Ga$_{3}$AlBAs$_{5}$ (No. 44) was studied in TASK, where its electron effective mass m* equals 0.18 m_e.

BaTiAsPS8 (P3) was studied in GGA-PBEsol, where its electron effective mass m* equals 0.97 m_e.

Na2LiSbSe4 (I-4) was studied in rMGGAC, where its electron effective mass m* equals 0.82 m_e.

Within GGA-PBEsol, Zn$_{2}$GaPN$_{4}$ (No. 82) is found to have an electron effective mass m* of 0.29 m_e.